Calculated properties

4H-SiC [P63mc], started as P63mc (form 1)
functional: PBEsol
energy difference ΔE with respect to the R3m phase: -0.47 meV/atom